Computed values

1T-TaSe2, [11-20] axis strained by +1.6%, remaining dimensions unchanged | r2SCAN+D3(BJ) (remark: without LO-TO splitting) | highest-frequency Γ mode without LO–TO splitting: 265 cm⁻¹
Mg4 O5 Zn1 in #139, -1.2% (001) biaxial strain | r2SCAN | cell volume per atom: 9.2 Å^3/atom
CaZn3SeTe3 in R3m, at 4 GPa | r2SCAN | cell volume per atom: 28.1 Å^3/atom
Hf1 N3 Ta1 V1 in #174 | r2SCAN+SOC | DOS near EF (about ±0.2 eV): 0.318 states/eV per atom
2H-SiGe, +2.4% (0001) biaxial strain | Tersoff (force field) | energy difference ΔE with respect to the unstrained lattice: 14.72 meV atom⁻¹ | mean in-plane normal stress in the tension-positive convention: 4.451 GPa
Co1 Cu1 Pt1 in #129 | r2SCAN | magnetic moment per atom: 0.73 μ_B/atom
P4 S1 Se1 in #2 | vdW-DF3-opt2 | cell volume per atom: 20.3 Å^3/atom
Ge1 O4 Zr1 in #141, -0.5% (001) biaxial strain | r2SCAN | lowest Γ-point phonon frequency excluding acoustic modes (imaginary reported as negative): 102.5 cm⁻¹ | isotropic average of the lattice thermal conductivity tensor at 300 K: 14.04 W m-1 K-1 | phonon thermal conductivity perpendicular to the c-axis at 300 K: 13.39 W m-1 K-1 | κL along the c axis at 300 K: 15.34 W m-1 K-1 | mean phonon thermal conductivity κph at 300 K, excluding phonon-isotope scattering: 14.27 W m-1 K-1
Al2 Mg1 Se4 in #121 | PET-OMat-S (machine-learned potential) (remark: without LO-TO splitting) | highest-frequency Γ mode without LO–TO splitting: 404 cm⁻¹
C1 Cu1 Nb2 S2 in #156, under 2.5 GPa | PBEsol | lowest Γ-point phonon frequency excluding acoustic modes (imaginary reported as negative): 100.6 cm⁻¹
Mn1 Na1 Sb1 in #129, uniaxial strain ε = -1.5% along [100] | WC | magnetic moment per atom: 0.00 μ_B/atom
MgCd3STe3 in R3m | LDA | calculated VBM–CBM gap: 0.47 eV